First-principles data

Formula, Space group, Theory, Result
PdSO3, "P2_1/m, no. 11", r2SCAN+rVV10, hole mass along an axis tilted 16° from [10−1] 2.7 m_e; mh* along b 3.7 m_e; mh* (20° from a*) 4.8 m_e
Y5Si3C, "P6_3/mcm, no. 193", r2SCAN, mean Bader basin volume V_Bader of Y 16.1 Å3; mean Bader basin volume V_Bader of Si 33.8 Å3; mean Bader basin volume V_Bader of C 18.2 Å3
Fe5Co6Si, Immm, r2SCAN, enthalpy of formation -0.3 eV/atom
FeHC5O4, "C2/m, no. 12", r2SCAN, mean Bader basin volume V_Bader of Fe 9.5 Å3; mean Bader basin volume V_Bader of H 5.8 Å3; mean Bader basin volume V_Bader of C 7.8 Å3; mean Bader basin volume V_Bader of O 13.8 Å3